Simulation summary

DFT-PBE run on Li2S in Immm, no. 71, neutral Li-on-S antisite defect (Li_S), 24-atom simulation cell, +3.6% equibiaxial strain parallel to (110) finished: average outward relaxation of the first-neighbor shell around the defect = 0.172 angstrom, max. displacement of host atoms = 0.186 angstrom
DFT-PBEsol run on RuCuAl2 in Cmmm, no. 65, neutral Al-on-Ru antisite defect (Al_Ru) (next to 8 Al, 3 Cu and 3 Ru), cell size N_atoms = 32 finished: average outward relaxation of the first-neighbor shell around the defect = 0.056 angstrom, max. displacement of host atoms = 0.201 angstrom
DFT-r2SCAN run on TaNb2C3 in I4/mmm, no. 139, neutral C-on-Nb antisite defect (C_Nb), cell size N_atoms = 30 finished: average outward relaxation of the first-neighbor shell around the defect = 0.035 angstrom, max. displacement of host atoms = 0.125 angstrom
DFT-PBEsol run on MoSi4C5 in P3m1, no. 156, neutral Mo-on-Si antisite defect (Mo_Si) (site 2 of 4), cell size N_atoms = 40 finished: average outward relaxation of the first-neighbor shell around the defect = 0.093 angstrom, max. displacement of host atoms = 0.107 angstrom
DFT-PBEsol run on LaYAl2O6 in R32, no. 155, neutral O vacancy (V_O) (6-fold site), cell size N_atoms = 40 finished: average outward relaxation of the first-neighbor shell around the defect = -0.007 angstrom, max. displacement of host atoms = 0.251 angstrom
DFT-PBEsol run on FeSbO4 in Cmmm, no. 65, neutral Fe vacancy (V_Fe), cell size N_atoms = 24 finished: average outward relaxation of the first-neighbor shell around the defect = 0.118 angstrom, max. displacement of host atoms = 0.217 angstrom
DFT-PBEsol run on ilmenite NaSbO3 in R-3, no. 148, neutral Sb vacancy (V_Sb), cell size N_atoms = 40 finished: average outward relaxation of the first-neighbor shell around the defect = 0.273 angstrom, max. displacement of host atoms = 0.398 angstrom
DFT-PBE run on Li2AgSn in Fm-3m, no. 225, neutral Sn vacancy (V_Sn), cell size N_atoms = 32 finished: average outward relaxation of the first-neighbor shell around the defect = -0.097 angstrom, max. displacement of host atoms = 0.142 angstrom
DFT (LDA) run on HfZrCN in R3m, no. 160, neutral C-on-N antisite defect (C_N), cell size N_atoms = 28 finished: average outward relaxation of the first-neighbor shell around the defect = -0.005 angstrom, max. displacement of host atoms = 0.011 angstrom
DFT-PBE run on Sc2InAl2N5 in R3m, no. 160, neutral N-on-Sc antisite defect (N_Sc) (site 1 of 2), cell size N_atoms = 40 finished: average outward relaxation of the first-neighbor shell around the defect = -0.203 angstrom, max. displacement of host atoms = 0.535 angstrom
DFT-PBE run on BaSr2Ti2SnO9 in P3m1, no. 156, neutral Ti vacancy (V_Ti) (site 2 of 2), cell size N_atoms = 30 finished: average outward relaxation of the first-neighbor shell around the defect = 0.172 angstrom, max. displacement of host atoms = 0.568 angstrom
PBE+D3(BJ) run on W3MoS2Se6 in P3m1, no. 156, neutral Mo-on-W antisite defect (Mo_W) (site 3 of 3), cell size N_atoms = 36 finished: average outward relaxation of the first-neighbor shell around the defect = -0.001 angstrom, max. displacement of host atoms = 0.005 angstrom
DFT-PBE run on Co3NiSi8 in Cmmm, neutral Si-on-Co antisite (site 1 of 2), 24-atom cell finished: average outward relaxation of the first-neighbor shell around the defect = 0.128 angstrom, max. displacement of host atoms = 0.131 angstrom
DFT-PBEsol run on WMoC2 in Pmm2, no. 25, neutral W vacancy (V_W), cell size N_atoms = 32 finished: average outward relaxation of the first-neighbor shell around the defect = 0.102 angstrom, max. displacement of host atoms = 0.107 angstrom
DFT-PBEsol run on Ti4GaAlC2 in P-6m2, no. 187, neutral Ga vacancy (V_Ga), cell size N_atoms = 32 finished: average outward relaxation of the first-neighbor shell around the defect = 0.003 angstrom, max. displacement of host atoms = 0.032 angstrom
DFT-r2SCAN run on rhombohedral B4C, neutral B vacancy (V_B) (next to 5 B and 1 C), cell size N_atoms = 60 finished: average outward relaxation of the first-neighbor shell around the defect = 0.075 angstrom, max. displacement of host atoms = 0.248 angstrom
DFT-PBE run on AlHf2VO8 in I-4, no. 82, neutral Hf vacancy (Vac_Hf) (site 1 of 2), cell size N_atoms = 24 finished: average outward relaxation of the first-neighbor shell around the defect = 0.194 angstrom, max. displacement of host atoms = 0.531 angstrom
DFT-r2SCAN run on MgCd4ZnSe6 in Cm, no. 8, neutral Se vacancy (V_Se) (site 5 of 6), cell size N_atoms = 36 finished: average outward relaxation of the first-neighbor shell around the defect = -0.330 angstrom, max. displacement of host atoms = 0.663 angstrom
r²SCAN+rVV10 run on NbW3Se8 in Pmm2, no. 25, neutral W vacancy (V_W) (site 3 of 3), cell size N_atoms = 24 finished: average outward relaxation of the first-neighbor shell around the defect = 0.053 angstrom, max. displacement of host atoms = 0.158 angstrom
DFT-r2SCAN run on antifluorite Mg2Ge, neutral Mg vacancy (V_Mg), cell size N_atoms = 24 finished: average outward relaxation of the first-neighbor shell around the defect = 0.044 angstrom, max. displacement of host atoms = 0.132 angstrom
PBE+D3(BJ) run on Hf3S4Se2 in P-3m1, neutral S vacancy (site 2 of 2), 36-atom cell finished: average outward relaxation of the first-neighbor shell around the defect = 0.058 angstrom, max. displacement of host atoms = 0.059 angstrom
PBE+D3(BJ) run on In3GaSe4 in P3m1, neutral Ga vacancy, 32-atom cell finished: average outward relaxation of the first-neighbor shell around the defect = -0.537 angstrom, max. displacement of host atoms = 1.181 angstrom
PBE+D3(BJ) run on TiSeTe in P-3m1, no. 164, neutral Ti vacancy (V_Ti), +1% biaxial strain in the (0001) plane of the ordered structure, 24-atom supercell finished: average outward relaxation of the first-neighbor shell around the defect = -0.083 angstrom, max. displacement of host atoms = 0.191 angstrom
DFT-r2SCAN run on MgAg6Zn in P4/mmm, no. 123, neutral Zn-on-Mg antisite defect (Zn_Mg), cell size N_atoms = 32 finished: average outward relaxation of the first-neighbor shell around the defect = -0.026 angstrom, max. displacement of host atoms = 0.045 angstrom